Computed values

When Cu2MgSiSeS3 in Pmn21 is calculated with DD-r2SCANH with spin-orbit coupling, the theoretical energy gap is 3.11 eV.

When MgTeF6 in No. 148 is calculated with HSE06, the theoretical energy gap is 5.72 eV.

We ran HSE06 on Gd3AlO6 in No. 36 and found that its theoretical energy gap is 5.81 eV.

We ran r2SCAN on ThAl2 in No. 227 and found that its theoretical energy gap is 0.00 eV.